At the r2SCAN on r2SCAN+rVV10 geometries level, an N atom (in F2N; bonded to 2 F, and to As of the surface) of reacted NF3 (split into F2N (on As) and F (on Ga and In)) on clean In$_{0.5}$Ga$_{0.5}$As(110) slab (adsorbed at a surface density of 0.69 × 10¹⁴ per cm²) (remark: the alloy is an ordered stand-in; other products may be lower) shows an initial-state Bader charge of N (no core hole) of 0.18 e. According to DFT (r2SCAN), the $\mathrm{Ge_{Al}}$–$\mathrm{S_{N}}$ pair in wurtzite AlN (P6$_{3}$mc) (in the q = -2 charge state) has a q$_{Bader}$(N) for one atom 4.0 Å from the defect center of -2.39 e, a q$_{Bader}$(N) for one atom 5.0 Å from the defect center of -2.41 e and a q$_{Bader}$(N) for one atom 5.2 Å from the defect center of -2.41 e. According to DFT (r2SCAN), the $\mathrm{Mg_{B}}$–$\mathrm{V_{N}}$ pair in zinc-blende BN (charge +2, atom: N with 3 B at 1.50 to 1.52 Å and 1 Mg at 1.90 Å, 1.9 Å from the defect) has a ground-state partial charge on nitrogen from Bader analysis of -2.21 e and a defect-induced change in the Bader charge on nitrogen of -0.02 e. At the r2SCAN on r2SCAN+rVV10 geometries level, an N atom (in C12H33HfN4; bonded to 2 C and Hf; one of 2 alike) of reacted Hf(NEtMe)4 (turned into C12H33HfN4 (with H from the slab, on Hf and O)) on hydroxylated ($\bar{1}$11) surface of monoclinic HfO$_{2}$ (2.3 terminal OH/nm², 2.3 bridging OH/nm², 2.3 H$_{2}$O/nm²) (adsorbed at a surface density of 0.76 × 10¹⁴ per cm²) (remark: other products may be lower) shows an initial-state Bader charge of N (no core hole) of -1.26 e, a Bader charge on N in the core-hole state, including the charge of the hole of -1.19 e and a Bader electrons gained by the adsorbate upon core-hole creation (overestimates the charge transfer) of 0.16. According to DFT (r2SCAN), the $\mathrm{N_{P}}$–$\mathrm{O_{P}}$ pair in zinc-blende GaP (F$\bar{4}$3m) (charge +1, atom: N with 4 Ga at 1.96 to 2.09 Å, part of the defect) has a ground-state partial charge on nitrogen from Bader analysis of -1.36 e. At the DFT (r2SCAN) level, the $\mathrm{Sc_{Ga}}$–$\mathrm{Si_{Ga}}$ pair in wurtzite GaN (in the q = +1 charge state) shows an average partial charge from Bader analysis of 2 nitrogen atoms 3.5 Å away from the defect center of -1.65 e, a q$_{Bader}$(Ga) for one atom 3.5 Å from the defect center of 1.62 e, a q$_{Bader}$(Ga) for one atom 3.6 Å from the defect center of 1.61 e, an average partial charge from Bader analysis of 4 gallium atoms 4.2 Å away from the defect center of 1.62 e and a q$_{Bader}$(Ga) for one atom 4.8 Å from the defect center of 1.62 e. According to r2SCAN on r2SCAN+rVV10 geometries, an N atom (bonded to 2 C and Mo) of intact adsorbed Mo(NtBu)2(NMe2)2 on OH-terminated amorphous Al$_{2}$O$_{3}$ (7.2 OH nm⁻²) (adsorbed at a surface density of 0.45 × 10¹⁴ per cm²) (remark: one small patch, and a learned potential made the glass; the surface is metastable, as it has a lower form; at best metastable, as a reacted form is lower; a bond of the surface opens) has an initial-state Bader charge of N (no core hole) of -1.16 e, a Bader charge on N in the core-hole state, including the charge of the hole of -1.14 e and a Bader electrons gained by the adsorbate upon core-hole creation (overestimates the charge transfer) of 0.09.